Q: What does HISS give for an O dangling bond (backed by one Si) with added CH3 near the interface of SiO2 on the polar faces of 4H-SiC (3.3 Å into the amorphous SiO2 from interface 1, the Si face, (0001), of 4H-SiC against SiO2) (remark: one site in one model; the site was built around H, so may be tight; a lower structure may be missing; not checked against measurements)?
A: The passivation reaction energy (negative if exothermic) exchanging atoms with graphite and H2 molecules (Fermi level at mid-gap of 4H-SiC) is -2.00 eV and the passivation reaction energy (negative if exothermic) from CH4, releasing 1/2 H2 (Fermi level at mid-gap of 4H-SiC) is -0.54 eV.